Computed values

At the MS1 level, L11-ordered AuCu (remark: doubtful: it includes the strain energy of another functional's geometry) shows a formation energy from the elements of -0.01 eV per atom. Experiment gives AuCu (phase not stated) a formation enthalpy of -4.46 kcal/mol (298.15 K).